SrGaSn (P3m1) / LDA / crystallographic density Dx 5.71 g/cc / energy relative to competing phases 40 meV atom⁻¹ / total DOS at the Fermi energy 0.41 per eV per atom
Mn₃Co₂Ni (P-3m1) / r2SCAN / compression modulus 189 GPa
TlPS₄ (I-4) / r²SCAN+rVV10 / magnetic moment per atom 0.00 μ_B/atom
Hg₂Ga₃ (I-43d) / r2SCAN / mean atomic volume 22.4 Å³/atom
ScNiIn (P-62m) / LDA / magnetic moment per atom 0.00 μ_B/atom
alpha-MgAgSb, (310) face / r2SCAN / surface energy 0.63 J/m²
MgZnS2 (P-4m2), temperature: 300, mass of: Zn, mass: 24.3 / Boltzmann equation in r²SCAN+rVV10, with Zn's mass set to 24.3 / average lattice thermal conductivity at 300 K (BTE, r2SCAN) with the atomic mass of one element changed 33.99 W/mK / largest eigenvalue of κ_lat (r2SCAN, phonon BTE, T = 300 K, one element's mass altered) 35.38 W/mK / κ_lat along the lowest-conductivity axis (T = 300 K, BTE, r²SCAN, mass of one atomic species changed) 31.21 W/mK / κ_lat anisotropy ratio (max/min) at 300 K from the r2SCAN phonon BTE with mass substitution on a single element 1.13 / r2SCAN BTE isotope-pure κph at T = 300 K, averaged over directions, with one element assigned a different mass 35.71 W/mK / average phonon linewidth-to-frequency ratio at 300 K from the r2SCAN Boltzmann transport equation with the mass of one element modified 0.68 %
Sc4TiC4 (C2/m) / r2SCAN / crystallographic density Dx 3.68 g/cc / energy relative to competing phases 119 meV atom⁻¹ / E_coh per atom 6.29 eV/atom / total DOS at the Fermi energy 0.38 per eV per atom